compound, space group, functional, remark, top optical phonon [cm-1]
CoK2S2, "Ibam, #72", r2SCAN+rVV10, without LO-TO splitting, 317
Heusler InZrPd2, -, DFT-r2SCAN, without LO-TO splitting, 167
RhSrTeO6, "P-31c, #163", DFT-r2SCAN, without LO-TO splitting, 692
VTiAgO5, "C2/c, #15", DFT-r2SCAN, has imaginary modes; without LO-TO splitting, 914
SnZnTeO6, "P321, #150", DFT-r2SCAN, without LO-TO splitting, 794
ZrSrF6, "Cmme, #67", DFT-r2SCAN, has imaginary modes; without LO-TO splitting, 572
CoTa4P, "P4/mcc, #124", DFT-r2SCAN, without LO-TO splitting, 367
InZnAsTe, "R3m, #160", r2SCAN+rVV10, without LO-TO splitting, 229
RhSi3P3, P21, DFT-r2SCAN, without LO-TO splitting, 514
RuScCaO6, "P-31c, #163", DFT-r2SCAN, without LO-TO splitting, 723
FeSO4, "Pnma, #62", r2SCAN+U, without LO-TO splitting, 1209
MnSnRuO6, P42nm, PBEsol+U, without LO-TO splitting, 752
NbAu3Te2Se2, "Cmm2, #35", r2SCAN+rVV10, without LO-TO splitting, 273
LiInP2O7, P21, DFT-r2SCAN, without LO-TO splitting, 1206
Cr2CoSe4, "C2/m, #12", DFT-r2SCAN, without LO-TO splitting, 288
Ta5Ge3, I4/mcm, DFT-r2SCAN, without LO-TO splitting, 291
O'3-NiNaO2, "C2/m, #12", r2SCAN+U, without LO-TO splitting, 613
BiSiSe3, "R-3, #148", r2SCAN+rVV10, without LO-TO splitting, 539
weberite-type CrNiAg2F7, "Imma, #74", r2SCAN+U, without LO-TO splitting, 596
Bi3MoO7, C2, r2SCAN+U, has imaginary modes; without LO-TO splitting, 774
MoK2Cl6, "C2/m, #12", r2SCAN+U+rVV10, has imaginary modes; without LO-TO splitting, 339
NaAcPo2, R-3m, r2SCAN+rVV10, without LO-TO splitting, 137
VSnZnF6, "P-31c, #163", r2SCAN+U, without LO-TO splitting, 468
Ba7FeB6O18, "R-3, #148", r2SCAN+U, without LO-TO splitting, 1251
Ta2W2O11, R-3m, r2SCAN+rVV10, has imaginary modes; without LO-TO splitting, 1078
VAl10, Fd-3m, DFT-r2SCAN, without LO-TO splitting, 440
Bi2TeS2, "R-3m, #166", r2SCAN+rVV10, without LO-TO splitting, 243
VMn2S6, "C2/m, #12", r2SCAN+rVV10, without LO-TO splitting, 391
InBaIO6, "P312, #149", DFT-r2SCAN, without LO-TO splitting, 693
ZrMn6Ge6, P6/mmm, DFT-r2SCAN, without LO-TO splitting, 354
Mn3Cs2Te4, "Ibam, #72", r2SCAN+rVV10, without LO-TO splitting, 212
GeIrTe, "P21/c, #14", DFT-r2SCAN, without LO-TO splitting, 293